First-principles data

the interface of potassium tantalate with barium titanate, (001) orientation, at the in-plane lattice constant of Ba0.5Pb0.5Sn0.25Ti0.75O3 was studied in a dielectric-dependent hybrid with spin–orbit coupling (remark: this method failed a lab check: barrier for electrons), where its band offset CBM(second layer) − CBM(first layer) equals -0.194 eV.
the interface of germanium with GaAs0.25P0.5Sb0.25, (110) orientation, at the in-plane lattice constant of In0.1875Al0.8125P was studied in HSE06 with spin–orbit coupling (remark: this method failed a lab check: barrier for electrons), where its band offset CBM(second layer) − CBM(first layer) equals 0.219 eV.
the interface of In0.5625Ga0.4375As with In0.25Al0.75As, (001) orientation, at the in-plane lattice constant of In0.5Al0.5As was studied in HSE06 with spin–orbit coupling, where its band offset CBM(second layer) − CBM(first layer) equals 0.813 eV, its band offset VBM(first layer) − VBM(second layer) equals 0.350 eV, its calculated band gap E_g of the first layer equals 0.605 eV and its calculated band gap E_g of the second layer equals 1.77 eV.
Measurements on the interface of AlAs with GaAs find a valence band offset of 0.4 eV (in size, film, (110) face, GaAs grown on AlAs, MBE at 580 C). Measurements on the interface of GaAs with AlAs find a conduction band offset of 0.29 eV (AlAs's edge is the higher, 300 K). Within HSE06 with spin–orbit coupling, the interface of aluminum arsenide with gallium arsenide, (110) orientation, at the in-plane lattice constant of GaAs is found to have a band offset CBM(second layer) − CBM(first layer) of -0.0820 eV, a band offset VBM(first layer) − VBM(second layer) of -0.582 eV, a calculated band gap E_g of the first layer of 1.97 eV and a calculated band gap E_g of the second layer of 1.30 eV.
Within HSE06 with spin–orbit coupling, the interface of aluminum nitride with In0.125Al0.875N, (0001) orientation, at the in-plane lattice constant of AlN is found to have a band offset CBM(second layer) − CBM(first layer) of -0.892 eV, a calculated band gap E_g of the first layer of 5.64 eV and a calculated band gap E_g of the second layer of 4.46 eV.
the interface of Si0.8125Ge0.1875 with Si0.65625Ge0.34375, (001) orientation, at the in-plane lattice constant of Si0.75Ge0.25 was studied in HSE06 with spin–orbit coupling, where its band offset CBM(second layer) − CBM(first layer) equals 0.127 eV, its band offset VBM(first layer) − VBM(second layer) equals -0.138 eV, its calculated band gap E_g of the first layer equals 1.01 eV and its calculated band gap E_g of the second layer equals 0.996 eV.
In0.8125Al0.1875As/InP on InP(001) was studied in HSE06 with spin–orbit coupling, where its band offset CBM(second layer) − CBM(first layer) equals 0.201 eV, its band offset VBM(first layer) − VBM(second layer) equals 0.432 eV, its calculated band gap E_g of the first layer equals 0.751 eV and its calculated band gap E_g of the second layer equals 1.38 eV.
Within HSE06 with spin–orbit coupling, the interface of Hg0.25Mg0.75Se0.625Te0.375 with CdSe0.5625Te0.4375, (001) orientation, at the in-plane lattice constant of CdS0.5Te0.5 is found to have a band offset CBM(second layer) − CBM(first layer) of -0.338 eV, a band offset VBM(first layer) − VBM(second layer) of -0.325 eV, a calculated band gap E_g of the first layer of 1.80 eV and a calculated band gap E_g of the second layer of 1.13 eV.
the interface of germanium with Ge0.9375Sn0.0625, (001) orientation, at the in-plane lattice constant of Ge was studied in HSE06 with spin–orbit coupling, where its band offset CBM(second layer) − CBM(first layer) equals -0.0441 eV, its band offset VBM(first layer) − VBM(second layer) equals -0.126 eV, its calculated band gap E_g of the first layer equals 0.716 eV and its calculated band gap E_g of the second layer equals 0.546 eV.
Within a dielectric-dependent hybrid with spin–orbit coupling, the interface of lead metastannate with Sr0.5Pb0.5SnO3, (001) orientation, at the in-plane lattice constant of Ba0.5Ca0.5HfO3 (remark: this method failed a lab check: barrier for electrons) is found to have a band offset CBM(second layer) − CBM(first layer) of 0.0849 eV.
the interface of silver antimonate with Ba0.5Sr0.5TiO3, (001) orientation, at the in-plane lattice constant of Sr0.5Pb0.5TiO3 was studied in a dielectric-dependent hybrid with spin–orbit coupling (remark: this method failed a lab check: barrier for electrons), where its band offset CBM(second layer) − CBM(first layer) equals 1.98 eV.
the interface of gallium phosphide with AlAs0.25P0.75, (001) orientation, at the in-plane lattice constant of GaP was studied in HSE06 with spin–orbit coupling, where its band offset CBM(second layer) − CBM(first layer) equals -0.607 eV, its band offset VBM(first layer) − VBM(second layer) equals 0.364 eV, its calculated band gap E_g of the first layer equals 2.22 eV and its calculated band gap E_g of the second layer equals 1.98 eV.
Within HSE06 with spin–orbit coupling, the interface of In0.5Al0.3125Ga0.1875As with In0.9375Ga0.0625As0.3125P0.6875, (001) orientation, at the in-plane lattice constant of InP is found to have a band offset CBM(second layer) − CBM(first layer) of -0.158 eV, a band offset VBM(first layer) − VBM(second layer) of 0.0816 eV, a calculated band gap E_g of the first layer of 1.11 eV and a calculated band gap E_g of the second layer of 1.04 eV.
the interface of Zn0.1875Cd0.8125Se with Cd0.5Mg0.5Se, (001) orientation, at the in-plane lattice constant of Zn0.125Cd0.875Se was studied in HSE06 with spin–orbit coupling, where its band offset CBM(second layer) − CBM(first layer) equals 0.509 eV, its band offset VBM(first layer) − VBM(second layer) equals 0.349 eV, its calculated band gap E_g of the first layer equals 1.48 eV and its calculated band gap E_g of the second layer equals 2.34 eV.
Measurements on the interface of GaSb with AlSb find a conduction band offset of 0.487 eV (AlSb's edge is the higher, 300 K) and a valence band offset of 0.4 eV (in size). the interface of gallium antimonide with aluminum antimonide, (110) orientation, at the in-plane lattice constant of GaAs0.3125Sb0.6875 was studied in HSE06 with spin–orbit coupling, where its band offset CBM(second layer) − CBM(first layer) equals -0.0476 eV, its band offset VBM(first layer) − VBM(second layer) equals 0.404 eV, its calculated band gap E_g of the first layer equals 0.562 eV and its calculated band gap E_g of the second layer equals 0.918 eV.
Within HSE06 with spin–orbit coupling, the interface of AlP0.125Sb0.875 with indium arsenide, (001) orientation, at the in-plane lattice constant of InAs is found to have a band offset CBM(second layer) − CBM(first layer) of -1.27 eV, a band offset VBM(first layer) − VBM(second layer) of 0.148 eV, a calculated band gap E_g of the first layer of 1.42 eV and a calculated band gap E_g of the second layer of 0.300 eV.
GaSb/In0.875Al0.125As on GaSb(001) was studied in HSE06 with spin–orbit coupling, where its band offset CBM(second layer) − CBM(first layer) equals -0.729 eV, its band offset VBM(first layer) − VBM(second layer) equals 0.588 eV, its calculated band gap E_g of the first layer equals 0.589 eV and its calculated band gap E_g of the second layer equals 0.448 eV.
Within HSE06 with spin–orbit coupling, the interface of gallium arsenide with In0.1875Al0.25Ga0.5625As0.5P0.5, (001) orientation, at the in-plane lattice constant of GaAs is found to have a band offset CBM(second layer) − CBM(first layer) of 0.325 eV, a band offset VBM(first layer) − VBM(second layer) of 0.334 eV, a calculated band gap E_g of the first layer of 1.30 eV and a calculated band gap E_g of the second layer of 1.96 eV.
Within HSE06 with spin–orbit coupling, the interface of In0.875Ga0.125As with In0.3125Al0.6875As0.5Sb0.5, (001) orientation, at the in-plane lattice constant of InAs is found to have a band offset CBM(second layer) − CBM(first layer) of 1.12 eV, a band offset VBM(first layer) − VBM(second layer) of -0.0560 eV, a calculated band gap E_g of the first layer of 0.256 eV and a calculated band gap E_g of the second layer of 1.32 eV.
Within HSE06 with spin–orbit coupling, the interface of AlAs0.25Sb0.75 with aluminum antimonide, (001) orientation, at the in-plane lattice constant of AlSb is found to have a band offset CBM(second layer) − CBM(first layer) of 0.273 eV, a band offset VBM(first layer) − VBM(second layer) of -0.0304 eV, a calculated band gap E_g of the first layer of 1.30 eV and a calculated band gap E_g of the second layer of 1.54 eV.
Within HSE06 with spin–orbit coupling, In0.5Al0.125Ga0.375Sb/AlSb on AlSb(001) is found to have a band offset CBM(second layer) − CBM(first layer) of 0.568 eV, a band offset VBM(first layer) − VBM(second layer) of 0.510 eV, a calculated band gap E_g of the first layer of 0.465 eV and a calculated band gap E_g of the second layer of 1.54 eV.
the interface of Zn0.375Cd0.625Se with Zn0.375Cd0.3125Mg0.3125S0.375Se0.625, (001) orientation, at the in-plane lattice constant of InP was studied in HSE06 with spin–orbit coupling, where its band offset CBM(second layer) − CBM(first layer) equals 0.453 eV, its band offset VBM(first layer) − VBM(second layer) equals 0.354 eV, its calculated band gap E_g of the first layer equals 1.62 eV and its calculated band gap E_g of the second layer equals 2.43 eV.
Within HSE06 with spin–orbit coupling, In0.0625Ga0.9375As0.8125P0.1875/Ge on GaAs(110) (remark: this method failed a lab check: barrier for electrons) is found to have a band offset CBM(second layer) − CBM(first layer) of -0.0361 eV.
Within HSE06 with spin–orbit coupling, the interface of Si0.0625Ge0.9375 with Si0.09375Ge0.90625, (001) orientation, at the in-plane lattice constant of Si is found to have a band offset CBM(second layer) − CBM(first layer) of -0.0178 eV, a band offset VBM(first layer) − VBM(second layer) of 0.0321 eV, a calculated band gap E_g of the first layer of 0.498 eV and a calculated band gap E_g of the second layer of 0.513 eV.
Within HSE06 with spin–orbit coupling, the interface of Zn0.375Cd0.625Se with Zn0.3125Cd0.6875S, (001) orientation, at the in-plane lattice constant of InP is found to have a band offset CBM(second layer) − CBM(first layer) of 0.108 eV, a band offset VBM(first layer) − VBM(second layer) of 0.461 eV, a calculated band gap E_g of the first layer of 1.62 eV and a calculated band gap E_g of the second layer of 2.19 eV.
Within HSE06 with spin–orbit coupling, the interface of Si0.6875Ge0.3125 with Si0.375Ge0.625, (001) orientation, at the in-plane lattice constant of Si is found to have a band offset CBM(second layer) − CBM(first layer) of 0.125 eV, a band offset VBM(first layer) − VBM(second layer) of -0.328 eV, a calculated band gap E_g of the first layer of 0.896 eV and a calculated band gap E_g of the second layer of 0.693 eV.
Within HSE06 with spin–orbit coupling, the interface of InAs0.1875Sb0.8125 with In0.875Al0.125Sb, (001) orientation, at the in-plane lattice constant of InP0.125Sb0.875 (remark: a layer has next to no gap) is found to have a band offset CBM(second layer) − CBM(first layer) of 0.370 eV, a band offset VBM(first layer) − VBM(second layer) of -0.0364 eV, a calculated band gap E_g of the first layer of -0.0218 eV and a calculated band gap E_g of the second layer of 0.312 eV.
the interface of In0.125Al0.6875Ga0.1875P with In0.125Al0.875As0.9375P0.0625, (110) orientation, at the in-plane lattice constant of In0.25Ga0.75P was studied in HSE06 with spin–orbit coupling, where its band offset CBM(second layer) − CBM(first layer) equals -0.113 eV, its band offset VBM(first layer) − VBM(second layer) equals -0.553 eV, its calculated band gap E_g of the first layer equals 2.20 eV and its calculated band gap E_g of the second layer equals 1.53 eV.
the interface of indium phosphide with Zn0.0625Mg0.9375Se, (110) orientation, at the in-plane lattice constant of ZnSe0.3125Te0.6875 was studied in HSE06 with spin–orbit coupling (remark: this method failed a lab check: barrier for electrons), where its band offset CBM(second layer) − CBM(first layer) equals 0.771 eV.
Within a dielectric-dependent hybrid with spin–orbit coupling, the interface of lanthanum aluminate with La0.5Bi0.5AlO3, (001) orientation, at the in-plane lattice constant of Sr0.5Pb0.5GeO3 (remark: this method failed a lab check: barrier for electrons) is found to have a band offset CBM(second layer) − CBM(first layer) of -0.928 eV.
the interface of silicon with Si0.21875Ge0.78125, (001) orientation, at the in-plane lattice constant of Si was studied in HSE06 with spin–orbit coupling, where its band offset CBM(second layer) − CBM(first layer) equals 0.286 eV, its band offset VBM(first layer) − VBM(second layer) equals -0.820 eV, its calculated band gap E_g of the first layer equals 1.12 eV and its calculated band gap E_g of the second layer equals 0.590 eV.
Within HSE06 with spin–orbit coupling, In0.4375Al0.5625As0.8125P0.1875/InP on InP(001) is found to have a band offset CBM(second layer) − CBM(first layer) of -0.374 eV, a band offset VBM(first layer) − VBM(second layer) of 0.130 eV, a calculated band gap E_g of the first layer of 1.63 eV and a calculated band gap E_g of the second layer of 1.38 eV.